Calculated properties

Crystal & Symmetry & Theory & Enthalpy of formation [eV atom⁻¹] \\
\hline
tetragonal Pt$_3$NiNb$_8$ & I4mm, No. 107 & MACE-MPA-0 (machine-learned potential) & -0.3 \\
monoclinic AlGa$_2$As$_3$ & C2, No. 5 & r2SCAN & -0.5 \\